Calculated properties

Task: estimate the r2SCAN result for Al2NbO5 in P63/mmc.
Answer: formation enthalpy -2.8 eV atom⁻¹

Task: estimate the r2SCAN result for AlMo₄N₅ in I4̄, tetragonal.
Answer: V/N 10 Å^3/atom

Task: estimate the r2SCAN+rVV10 result for Pt₃Se₂ in Cmmm, orthorhombic.
Answer: V/N 20 Å^3/atom

Task: estimate the r2SCAN+U result for ZrTiVO₆ in Pmn2₁, orthorhombic.
Answer: D_calc 5.04 g/cc and energy above the convex hull of competing phases 7 meV/atom

Q: What does PBEsol give for VNiRh4Ga2 in P4/mmm?
A: The V/N is 13 Å^3/atom.

Q: What does r2SCAN give for Fe3NS2 in C2?
A: The D_calc is 4.39 g/cc, the cohesive energy of the solid is 4.47 eV atom⁻¹ and the N(EF) is 0.245 per eV per atom.

Q: What does PBEsol+DMFT at 600 K with a fixed double counting, paramagnetic give for CrCoGa₄ in P4/mmm, tetragonal (double counting: fixed, bands: pbesol, kelvin: 600)?
A: The Eg (DMFT, paramagnetic) is 0.0 eV, the long-lived local magnetic moment (DMFT) is 2.97 μB and the DMFT instantaneous local magnetic moment is 3.37 μB.

Q: What does r2SCAN give for the Nb₂W₆Mn (101̄3) surface in P3̄m1, trigonal?
A: The E_vac − EF is 4.7 eV.

Task: estimate the r2SCAN+rVV10 result for MgAlPO in Cmc21.
Answer: V/N 15 Å^3/atom

Q: What does r2SCAN give for Fe₂SBr₂ in Fmm2, orthorhombic?
A: The formation enthalpy is -0.6 eV atom⁻¹.

Q: What does r2SCAN+rVV10 give for TiO(NO₃)₂ (titanium oxynitrate) in C2, monoclinic?
A: The V/N is 12 Å^3/atom.

Task: estimate the r2SCAN result for Mn₂Pd₅Au₅ in C2/m, monoclinic.
Answer: energy gain ΔE of the spin-spiral (SS) state vs. the lowest collinear state 0.0 meV per magnetic atom, canting angle from collinear alignment of the spin spiral's closest spins that rotate relative to each other 0.00 ° and magnitude of the spin-spiral wave vector q 0 ° per nm

Task: estimate the r2SCAN result for the (100) surface of GaTiSbO6 in P-421m.
Answer: surface energy γ 1.3 J m⁻²

Q: What does r2SCAN give for Na₄Cu₅O₁₀ in C2/m, monoclinic?
A: The formation enthalpy is -1.0 eV atom⁻¹.

Q: What does optB86b-vdW give for Be₂PdBr₆ in P2₁/c, monoclinic?
A: The total magnetic moment per atom is 0.0 Bohr magnetons per atom.

Q: What does r2SCAN+rVV10 give for CuSc₂Te₂F₄ in Pmm2, orthorhombic?
A: The D_calc is 4.37 g/cc, the energy above the convex hull of competing phases is 63 meV/atom, the cohesive energy of the solid is 5.10 eV atom⁻¹ and the N(EF) is 0.18 per eV per atom.